Within r²SCAN+rVV10, the etch step (*O)SiF3 + Cl(g) → *O• + SiClF3(g) (Cl• breaking the last Si-O back bond, from the Si side; once the site has reacted with 1 HF) on a-SiO2 with an areal fluorine density of 4.1×10¹⁴ cm⁻² (at a site where one Si atom starts bonded to F at 1.56, F at 1.56, F at 1.57, O at 1.60 Å, 1.45 nm² cell) (remark: one patch of a glass that a learned potential made; one site of one small amorphous model; the surface is metastable, as it has a lower form) is found to have an interatomic Si-Cl distance in the activated complex (bond made by the reaction) of 2.07 Å, a silicon-oxygen distance in the transition-state geometry, for the bond that breaks of 2.27 Å and a lower bound on the imaginary-mode wavenumber of the transition state of 97 1/cm.